Simulation summary

Compound; Symmetry; System; Theory; Electron work function [eV]
Zr₅BBi₃(112̄0) slab; P6₃/mcm, no. 193; -; DFT (r2SCAN); 4.10
La₅InSe₄(310) slab; I4/m, no. 87; -; DFT (PBEsol); 2.97
La5Sn4; Pnma; (100) surface; DFT (r2SCAN); 2.71
Zr₅NbC₆(131) slab; C2/m, no. 12; -; DFT (r2SCAN); 3.70
Sc₂MgGe₂(110) slab; P4/mbm, no. 127; -; DFT (r2SCAN); 3.51
LiSc₄O₅(310) slab; I4/m, no. 87; -; DFT (r2SCAN); 2.62
CsNi₂As₂(001) slab; C2/m, no. 12; ISPIN = 1; r2SCAN+rVV10; 1.32
Ta₂NbRu₃(211) slab; Pmma, no. 51; -; DFT (r2SCAN); 4.35
Ca₂Al₃Si(011̄5) slab; R3̄m, no. 166; -; DFT (r2SCAN); 3.33
BaMg₅Ga₂(103) slab; Immm, no. 71; -; DFT (r2SCAN); 3.64
ScC; Pnma; (210) surface; DFT (r2SCAN); 3.47
ZnAl(0001) slab; R3̄m, no. 166; -; DFT (r2SCAN); 4.25